First-principles data

We ran DFT (r2SCAN) on Ga$_{2}$Ni$_{3}$La$_{3}$ in Cmcm and found that its magnetic moment is 0.0 Bohr magnetons per atom.